Calculations on Bi2FeGaO6 in R3 with r²SCAN+U, with HSE06's ε∞ yield a g33,max of 132.4 mV m/N, a maximum electromechanical coupling coefficient k_t² of 38.9 %, a max. thickness-shear k² of 66.8 % and a maximum piezoelectric energy-harvesting FOM (e31,f)²/(ε_0ε_r) of 73.3 GPa. Calculations on LiGe in Cmcm with r²SCAN yield a total magnetic moment per atom of 0.00 μ_B/atom. With r²SCAN, we obtain for the (001) facet of Na5(CN2)2(N3) in I4/mmm a surface energy per unit area of 0.55 J/m2. Calculations on NaBaTiTaO6 in R3m with at 0 K, r²SCAN+rVV10 yield a maximum rij^S of 80.30 pm/V, a constant-strain EO figure of merit n³r in the most favorable direction of 935.8 pm/V and a maximum clamped EO figure of merit n³r/εr (εr in the field direction) of 8.20 pm/V. With r²SCAN, we obtain for the (411) facet of Nb3SiO6F6 in Im-3m a surface energy per unit area of 0.61 J/m2. Calculations on Sr4NiIn in P-1 with r²SCAN yield a bulk elastic modulus of 21 GPa. With Boltzmann equation in r²SCAN, we obtain for LiAlW2Si3N8 in Pm (temperature: 300) a mean ratio of phonon line width to phonon frequency at room temperature (DFT-BTE, r2SCAN) of 0.36 % and a Wigner coherence term as a fraction of the total lattice thermal conductivity at room temperature (r2SCAN, Boltzmann transport) of 0.19 %. Calculations on Ir5Si3 in P4/nmm with r²SCAN yield an E_f of -0.60 eV per atom.